Calculated properties

Formula	Symmetry	Method	Result
In₃La₃Pb₂Rh	No. 189	r²SCAN	nearest neighbours (Rh–In) 2.91 Å; nearest neighbours (La–Rh) 3.02 Å; nearest neighbours (In–Pb) 3.14 Å
C₂₂H₁₈CdN₈O₈	No. 2	r2SCAN+rVV10	mean electron effective mass 9.50 m_e
AgCFeLa₂	No. 123	r²SCAN	absorption of a small sphere in water (400 to 700 nm) 21 μm²/μm³; absorption of a small sphere in water (700 to 1350 nm) 7.6 μm²/μm³
BiC₂InNb₄	No. 187	r²SCAN	absorption of a small sphere in water (400 to 700 nm) 13 μm²/μm³; absorption of a small sphere in water (700 to 1350 nm) 4.8 μm²/μm³